First-principles data

compound & system & functional & remark & ω$_{harm}$ (lowest mode of the band) [1/cm] & max. harmonic freq. in the band [1/cm] \\
\hline
hydroxylated α-cristobalite SiO$_{2}$(101) (single silanols, 4.9 OH/nm²) & band of the symmetric C-H stretch of CH3 bonded to Si (3 modes per cell) at the reacting site after the step O-H* + SiMe3(NMe2) → O-SiMe3* + HNMe2, 1.6 nm² cell & r2SCAN+rVV10 & such values missed their lab check in r2SCAN+rVV10; the product may have lower forms & 2999 & 3013 \\